melt-quenched amorphous Si–Ta–O–N (24.7 at.% Si, 8.7 at.% Ta, 57.2 at.% O and 9.3 at.% N); a learned potential; density 3.650 g/cm³; number density 66.323 atoms/nm³; mean coordination of the cations 4.252